When CaMgFe2Ti4O12 [Immm] is calculated with r²SCAN+U, the E_f is -2.93 eV per atom. We ran HSE06, on the structure from r²SCAN+U on orthorhombic gallium ferrite [Pna21, #33] and found that its electronic dielectric constant is 4.61. When a (100) slab of low-temperature Ni3Sn2 (spin polarisation off) is calculated with r2SCAN, the surface energy σ is 1.50 J/m2. We ran BSE on r²SCAN on Ba4CaCu2O6(CO3) [Pmm2] and found that its O K-edge linear dichroism is 2.53 Mb and its BSE depth of the lowest-energy O K-edge XAS peak below the CBM is 2.0 eV. When YScO3 (yttrium scandate) [Ibca, #73] is calculated with r2SCAN, the bulk modulus K is 162 GPa. When La6Rh3Pd [P21/m, #11] is calculated with r2SCAN, the intermediate principal plasma energy normalized to the largest is 0.91, the fraction of incident solar radiation absorbed by a flat surface is 46 %, the daylight transmittance at a film thickness of 10 nm is 30 %, the localized surface plasmon resonance quality factor −ε1/ε2 at 633 nm is 0.00, the optical reflectivity at a wavelength of 633 nm is 48 % and the difference in reflectivity between polarization directions at a wavelength of 633 nm is 1 points. We ran HSE06 on β-lithium gallate and found that its calculated direct gap Eg^dir is 5.09 eV, its calculated band gap with SOC is 5.09 eV, its volumetric mass density is 4.18 g cm⁻³ and its E_hull (compound itself excluded from the hull) is -100 meV atom⁻¹. As measured, it has a band gap of 5.6 eV (orthorhombic), a band gap of 5.2 eV and a density of 4.187 g/cm³ (orthorhombic, point group mm2, single crystal). When CuGeAsS [R3m, #160] is calculated with r²SCAN+rVV10, the E_f is -0.26 eV per atom. We ran r²SCAN, for the best-conducting or the mean polarisation on Ta7Fe6 [R-3m, #166] (remark: above a zero of ε1 at 0.21 eV that is too damped to count) and found that its lowest plasmon energy (best-conducting or mean polarization) is 21.42 eV. When LaMnN3 [C2/m, #12] is calculated with r2SCAN, the calculated Kane energy at the minimum direct band gap is 0.02 eV. When Rb2PtC2 [P-3m1] is calculated with r2SCAN, the E_f is -0.16 eV per atom. When MnP-type nickel monosilicide [Pnma, #62] is calculated with anisotropic Eliashberg theory in r²SCAN, the anisotropic Eliashberg Tc (r2SCAN, with any spin-orbit correction) is 0.0 K.